r²SCAN on HSE06 geometries predicts that Mg on Si's site next to a vacancy of C in 4H-SiC in P63mc (4H polytype, charge -1, spin 1/2, on the hexagonal site of C and the quasi-cubic site of Si, about Cs symmetry, nucleus: C with 4 Si at 1.87 to 1.90 Å, 4.88 Å from the atom with the most spin, mean of 2 alike) has a spin density integrated over the atom's Voronoi cell of 0.031 electrons. PBEsol on HSE06 geometries predicts that Fe at an interstitial site complexed with a substitutional Ga impurity (Fe$_{\mathrm{i}}$–Ga$_{\mathrm{Si}}$) in c-silicon (charge +1, spin 2, about Cs symmetry, nucleus: Ga with 4 Si at 2.34 to 2.49 Å and 1 Fe at 2.43 Å, part of the defect, 2.43 Å from the atom with the most spin) has a spin density integrated over the atom's Voronoi cell of 0.104 electrons. HSE06 gives a Ge-for-N substitution (Ge$_{\mathrm{N}}$) in beta-silicon nitride (charge 0, spin 1/2, on the N site with 3 Si at a mean 1.73 Å, about C3h symmetry, nucleus: Si with 4 N at 1.71 to 1.74 Å, 4.4 Å from the atom with the most spin, mean of 6 alike) (remark: this charge is never the stable one) a spin density integrated over the atom's Voronoi cell of 0.002 electrons and a p-projected spin magnetization within the atom's PAW sphere of 0.001 electrons. r²SCAN on HSE06 geometries gives a vacancy of O next to a vacancy of O in HfO2 in Pca21 (charge +1, spin 1/2, on the O site with 3 Hf at a mean 2.10 Å and the O site with 4 Hf at a mean 2.18 Å, about C1 symmetry, nucleus: Hf with 6 O at 2.04 to 2.22 Å, 6.5 Å from the atom with the most spin) (remark: the electron may be partly the host's own) a spin density integrated over the atom's Voronoi cell of 0.103 electrons.